rev-vdW-DF2 run on α-cristobalite SiO2(101) with 4.9 single silanols per nm², band of the Si-O stretch of OH bonded to Si (mixed with the bend of OH bonded to Si; motion of the slab's own bonds; the lower in wavenumber of 2 such; one mode per cell) at the reacting site after the step Hf-O-H* + SiMe3(NMe2) → Hf-O-SiMe3* + HNMe2 (earlier: HfCl4 binds at O-H and loses Cl as HCl, then H2O replaces the grafted group's Cl with OH, releasing HCl (three times)), 1.6 nm² cell (remark: another conformer than in r2SCAN+rVV10; the product may have lower forms) finished: ⟨d⟩ of the stretching bonds = 1.644 Å
r2SCAN+rVV10 run on amorphous InGaZnO4 surface model (OH coverage = 6.9 nm⁻²), band of the symmetric Si-C stretch of CH3 bonded to Si (one mode per cell) at the reacting site after the step O-H* + SiMe3(NMe2) → O-SiMe3* + HNMe2, lateral cell size 1.2 nm² (remark: one small patch, and a learned potential made the glass; the product may have lower forms) finished: ⟨d⟩ of the stretching bonds = 1.870 Å, Cartesian spring constant between the bonded atoms along the internuclear axis = 14.5 eV/Å², participation of the named motion in the band = 76 %